{"compound": "non-crystalline SiO2 carrying 4.1 Si-CH3 terminations per nm² of surface", "system": "C atom (in a molecule with no bond to the surface; bonded to N and 2 C; C-N 1.38 Å, C-C 1.40 to 1.41 Å) of intact adsorbed benzotriazole, areal coverage of 0.69 per square nanometer", "method": "PBEsol ΔSCF on r2SCAN+rVV10 geometries", "remark": "not checked against measurements; one small patch, and a learned potential made the glass", "core-level C 1s binding-energy shift (relative to C bonded to N and 2 C in gaseous benzotriazole, 1.38, 1.40 and 1.41 Å from its heavy neighbours) [eV]": -1.26}
{"compound": "non-crystalline Al2O3 carrying 7.2 fluorine atoms per nm² of surface", "system": "C atom (in C2H6Al; bonded to 3 H and Al; one of 2 alike) of reacted AlMe3 (split into C2H6Al (on F) and CH3 (on Al)), areal coverage of 0.90 per square nanometer", "method": "HSE06 ΔSCF on r2SCAN+rVV10 geometries", "remark": "not checked against measurements; one small patch, and a learned potential made the glass; the surface is metastable, as it has a lower form; other products may be lower", "core-level C 1s binding-energy shift (relative to C bonded to 3 H and Al in gaseous AlMe3) [eV]": 0.35}
{"compound": "0.5 ML O(3-fold hollow)/Mo(110)-(2×1)", "system": "C atom (bonded to H, 2 C and Hf; one of 5 alike) of intact adsorbed HfCp(NMe2)3, areal coverage of 0.89 per square nanometer", "method": "RPBE ΔSCF on r2SCAN+rVV10 geometries", "remark": "not checked against measurements; at best metastable, as a reacted form is lower; the hole is probably overscreened in this small cell; a charge-transfer final state, so the main line may lie higher", "core-level C 1s binding-energy shift (relative to C bonded to H, 2 C and Hf in gaseous HfCp(NMe2)3, after adding the adsorbate-free surface's work function) [eV]": 0.07}
{"compound": "bare Ru(0001) surface", "system": "C atom (bonded to H, 2 C and Ru, and to Ru of the surface; one of 2 alike) of intact adsorbed RuCp2, areal coverage of 0.99 per square nanometer", "method": "r2SCAN ΔSCF on r2SCAN+rVV10 geometries", "remark": "not checked against measurements; partly dissociated, with a bond stretched by over 18%; at best metastable, as a reacted form is lower", "core-level C 1s binding-energy shift (relative to C bonded to H, 2 C and Ru in gaseous RuCp2, after adding the adsorbate-free surface's work function) [eV]": -0.49, "initial-state part of the C 1s shift (relative to C bonded to H, 2 C and Ru in gaseous RuCp2, after adding the adsorbate-free surface's work function) [eV]": 2.52, "final-state (screening) part of the C 1s shift (relative to C bonded to H, 2 C and Ru in gaseous RuCp2, after adding the adsorbate-free surface's work function) [eV]": -3.01}